First-principles data

We ran HSE06 on r2SCAN geometries on InP (F-43m) with a substitutional selenium concentration of 1.2×10²¹ cm⁻³ (6.25% of the phosphorus sublattice) (ordered neutral dopants, r2SCAN+rVV10 lattice parameters of the pristine host, spin-orbit coupling neglected) (remark: not checked against measurements) and found that its doping-induced valence band edge shift (aligned at the host cores) is -0.100 eV, its retained spectral weight at the valence band maximum (VBM) is 98 %, its Se-projected weight of the valence-band edge is 3.3 %, its CBM energy of the doped crystal relative to the pristine CBM, after alignment at the host cores is -0.160 eV, its CBM spectral weight is 98 % and its proportion of the CBM wavefunction residing on Se is 2.8 %.
We ran LAK on r2SCAN geometries on ZnO (P63mc) at a doping level of 2.6×10²¹ cm⁻³ (6.25% substitution of O by I) (periodically doped with neutral impurities, r2SCAN cell parameters from before doping, excluding SOC) (remark: not checked against measurements) and found that its doping-induced valence band edge shift (aligned at the host cores) is 0.107 eV, its retained spectral weight at the valence band maximum (VBM) is 65 %, its I-projected weight of the valence-band edge is 15 %, its CBM energy of the doped crystal relative to the pristine CBM, after alignment at the host cores is -0.015 eV, its CBM spectral weight is 84 % and its proportion of the CBM wavefunction residing on I is 1.7 %.